Within rev-vdW-DF2, MoO2Br2 adsorbed on Si-terminated Mo3Si(110) precovered with 11.8 O per nm² (1.35 nm² cell) (remark: the surface itself rearranges; the layer rearranges into a higher form than its reference, and a lower one may exist; the layer has a lower arrangement that the search missed) is found to have a minimum adsorbate–surface Mo–Si distance of 2.44 angstrom, a shortest Mo(adsorbate)–Mo(surface) bond length of 2.75 angstrom, a minimum adsorbate–surface Br–Mo distance of 2.95 angstrom, a minimum adsorbate–surface O–Si distance of 1.67 angstrom, a minimum adsorbate–surface O–Mo distance of 2.18 angstrom and a longest intra-adsorbate Mo-Br bond length of 2.56 angstrom.